1. monoclinic HfO2 (space group P21/c), H on O's site, threefold O site, charge +1, no free-carrier scattering, 1e20 defects/cm³: PBEsol (partly with r2SCAN force constants) + T-matrix and Boltzmann transport (remark: the same calculation in r2SCAN missed its lab check on dopants that give free carriers; the host's anharmonic force constants fit less well than usual) mean phonon-defect scattering rate from the mass change alone (1.5 THz) 0.0086 ns⁻¹, mean phonon-defect scattering rate from the mass change alone (2 THz) 0.025 ns⁻¹, mean phonon-defect scattering rate from the mass change alone (3 THz) 0.12 ns⁻¹, mean phonon-defect scattering rate from the mass change alone (4 THz) 0.61 ns⁻¹, mean phonon-defect scattering rate from the mass change alone (6 THz) 7.4 ns⁻¹, mean phonon-defect scattering rate from the mass change alone (8 THz) 31 ns⁻¹